Q: What does PBE give for the (110) surface of β-HgS (F-43m) (4.2 Å film)?
A: The ionization energy is 5.53 eV.
In the lab, HgS (phase not stated) shows an ionisation energy of 5.9 eV (photoelectric threshold).